Calculated properties

[LDA] Sc4NiIn3 [P4/mmm], ferromagnetic (remark: doubtful: it includes the strain energy of another functional's geometry): ΔHf = -0.5 eV/atom
[PBEsol] Ba2FeCu3Ga10 [Cm], at 5 GPa: density of states within about 0.4 eV of the Fermi energy = 0.373 states/eV per atom
[rev-vdW-DF2] C12H12Cl4N2Ni [P-1], constrained to the C12H12Cl4N2Pd lattice (remark: doubtful): hole effective mass mh* harmonically averaged over directions = 3.808 m₀
[r2SCAN] hcp Cu [P6_3/mmc]: D_calc = 9.181 g/cc, mean nearest-neighbor separation = 2.533 Å, a = 2.534 Å, unit-cell parameter c = 4.135 Å, minimum distance from Cu to any other atom = 2.533 Å; vs experimental value: Cu (Fm-3m): density = 8900 kg/m³ (300 K)
[LDA] TiSiO4 [Cmmm]: ΔHf = -3.2 eV/atom
[r²SCAN+SOC] PdAgZnTl [F-43m]: calculated band gap Eg = 0.0 eV
[HSE06] La2Co2Si [R-3m]: calculated band gap Eg = 0.0 eV
[r2SCAN] Sc2InGa2N5 [P-1]: ΔHf = -0.9 eV/atom
[GW (G0W0@r²SCAN)] ordered Hf0.25Ti0.75O2 [R-3m]: calculated band gap Eg = 2.5 eV
[PBEsol] CaI2 [Pnma]: hole effective mass mh* harmonically averaged over directions = 0.809 m₀, isotropic shear modulus μ (Hill approximation) = 6.22 GPa, E_VRH = 15.96 GPa, Hill-averaged Poisson ratio = 0.283, polycrystalline longitudinal elastic wave velocity vl = 2.254 km/s
[HSE06] Mn3Sn [Fm-3m] (remark: not the ground state; doubtful: it includes the strain energy of another functional's geometry): total energy with respect to the P63/mmc structure = 136.5 meV/atom
[PBEsol] Lu5Se4O [I4/mmm]: volume = 20 A^3/atom
[HSE06] Pt4NiCu3 [P4/mmm]: density of states within about 0.2 eV of the Fermi energy = 0.332 states/eV per atom, near-EF spin polarization = -6.36 %, largest atomic spin magnetic moment = 1.326 μ_B
[LDA] ZnPb2SnS4 [C2/m]: volume = 22 A^3/atom
[WC] AuGaOS [P2_1/c]: hole effective mass mh* harmonically averaged over directions = 2.231 m₀
[LDA] RbN3 [R-3m] (remark: doubtful): hole effective mass mh* harmonically averaged over directions = 1.862 m₀